Crystal & Space group & System & Method & Remark & Result \\
\hline
Ba$_4$SbP & P4/mmm, no. 123 & - & PBEsol & - & resistivity times mean free path, ρλ (in the basal plane) 33.33 10⁻¹⁶ Ω m²; resistivity times mean free path, ρλ (along c) 35.96 10⁻¹⁶ Ω m²; Poisson's ratio (Hill average) 0.331; longitudinal speed of sound in a polycrystal 2.981 km/s; transverse speed of sound in a polycrystal 1.497 km/s; elastic Debye temperature 146.5 K \\
AlRu$_2$Si & Fm-3m, no. 225 & +1% uniaxial strain along [110], other dimensions held & HSE06 & - & lowest optical phonon at the zone centre (negative if imaginary) 208.5 cm⁻¹ \\
Mg4LaZn3 & P4/mmm & - & PET-MAD-S 1.6 (machine-learned potential) & doubtful: the cell is unstable against strain in DFT & bulk modulus 48 GPa \\
SnGe$_2$Pb$_5$ & R3m, no. 160 & - & HSE06 & - & theoretical band gap 0.0 eV \\
Ba3CdO4 & Cmmm & - & HSE06 & - & theoretical band gap 3.0 eV \\
Zn$_4$Cd$_4$S$_7$Se & P3m1, no. 156 & - & BLYP & doubtful: it includes the strain energy of another functional's geometry & energy of formation -0.7 eV per atom \\
Au$_4$Mg$_3$Ca & P4/mmm, no. 123 & - & r²SCAN+D3(BJ)+SOC & doubtful: it includes the strain energy of another functional's geometry & energy of formation -0.6 eV per atom \\
TiSiC$_2$ & R3m, no. 160 & - & PBEsol & - & volume 12 Å³ per atom \\